{"formula": "substitutional Mg at the Al site 2.2 Å below the Al/Ir-terminated IrAl(110) surface", "xc": "r²SCAN+rVV10 on rescaled rev-vdW-DF2 geometries", "remark": "the same calculation in rev-vdW-DF2 missed its lab check on pure metals", "substitution energy (Mg taken from solid Mg, Al returned to solid Al) [eV]": 1.11, "segregation energy (from the like site 4.4 Å deep, negative if this site is favored) [eV]": 0.30}
{"formula": "Ir(211) (stepped surface) with P on one top-plane Ir site", "xc": "BEEF-vdW on rescaled rev-vdW-DF2 geometries", "remark": "the same calculation in rev-vdW-DF2 missed its lab check on pure metals", "substitution energy (P taken from gaseous PH3 minus 3/2 H2, Ir returned to solid Ir) [eV]": -1.78, "segregation energy (from the like site 4.6 Å deep, negative if this site is favored) [eV]": -2.95}
{"formula": "single tantalum solute atom on a substitutional site 2.1 Å below the (110) surface of molybdenum", "xc": "rev-vdW-DF2", "remark": "this method missed its lab check on pure metals", "substitution energy (Ta taken from solid Ta, Mo returned to solid Mo) [eV]": -0.50, "segregation energy (from the like site 4.4 Å deep, negative if this site is favored) [eV]": 0.03}
{"formula": "Br_Sc defect 4.9 Å beneath the Al/Sc-terminated (111) surface of Al₃Sc", "case": "Br does not stay on-site when relaxed", "xc": "rev-vdW-DF2", "remark": "this method missed its lab check on pure metals", "substitution energy (Br taken from gaseous HBr minus ½ H2, Sc returned to solid Sc) [eV]": 4.33}
{"formula": "B_Ti defect at a depth of 4.5 Å in Si-terminated C49-TiSi₂(021)", "case": "axes a < c < b, B relaxes off the site", "xc": "rev-vdW-DF2", "remark": "this method missed its lab check on pure metals; the real surface would probably be partly covered by its own adatoms; a host atom moved far off its site", "substitution energy (B taken from gaseous BH3 minus 3/2 H2, Ti returned to solid Ti) [eV]": 3.03}
{"formula": "single S_Si defect 4.5 Å beneath the Si-terminated CoSi₂(111) surface", "xc": "BEEF-vdW on rescaled rev-vdW-DF2 geometries", "remark": "the same calculation in rev-vdW-DF2 missed its lab check on pure metals; the thin clean slab is slightly more stable with its upper planes slid", "substitution energy (S taken from gaseous H2S minus H2, Si returned to solid Si) [eV]": 1.09, "segregation energy (from the like site 6.1 Å deep, negative if this site is favored) [eV]": 0.01}
{"formula": "MnP-type RhSi(011) slab with one Zn-for-Si substitution 2.6 Å from its Si-terminated surface", "case": "crystal axes b, a, c in order of increasing length", "xc": "RPBE on rescaled rev-vdW-DF2 geometries", "remark": "the same calculation in rev-vdW-DF2 missed its lab check on pure metals", "substitution energy (Zn taken from solid Zn, Si returned to solid Si) [eV]": 1.49, "segregation energy (from the like site 4.2 Å deep, negative if this site is favored) [eV]": -0.02}
{"formula": "S in place of one Cu atom 1.2 Å below the Cu(110) surface", "case": "S relaxes off the site", "xc": "rev-vdW-DF2", "remark": "this method missed its lab check on pure metals", "substitution energy (S taken from gaseous H2S minus H2, Cu returned to solid Cu) [eV]": -1.16, "segregation energy (from the like site 3.7 Å deep, negative if this site is favored) [eV]": -1.73}
{"formula": "O in place of one Al atom in the top plane of the Al/Rh-terminated RhAl(110) surface", "case": "O relaxes off the site", "xc": "RPBE on rescaled rev-vdW-DF2 geometries", "remark": "the same calculation in rev-vdW-DF2 missed its lab check on pure metals; metastable, as the impurity lies lower away from the site", "substitution energy (O taken from gaseous H2O minus H2, Al returned to solid Al) [eV]": 3.09, "segregation energy (from the like site 4.3 Å deep, negative if this site is favored) [eV]": -2.42}
{"formula": "substitutional Ge at a top-layer Si site of the Si-terminated Mo₃Si(110) surface", "xc": "BEEF-vdW on rescaled rev-vdW-DF2 geometries", "remark": "the same calculation in rev-vdW-DF2 missed its lab check on pure metals", "substitution energy (Ge taken from solid Ge, Si returned to solid Si) [eV]": -0.04, "segregation energy (from the like site 3.2 Å deep, negative if this site is favored) [eV]": -0.76}
{"formula": "single aluminum solute atom on a substitutional site 4.6 Å below the (111) surface of platinum", "xc": "RPBE on rescaled rev-vdW-DF2 geometries", "remark": "the same calculation in rev-vdW-DF2 missed its lab check on pure metals", "substitution energy (Al taken from solid Al, Pt returned to solid Pt) [eV]": -2.85}
{"formula": "substitutional F at the Ni site 4.0 Å below the Ni/Si-terminated NiSi(111) surface", "case": "b < a < c setting, F relaxes off-site", "xc": "rev-vdW-DF2", "remark": "this method missed its lab check on pure metals", "substitution energy (F taken from gaseous HF minus ½ H2, Ni returned to ferromagnetic solid Ni) [eV]": 3.05}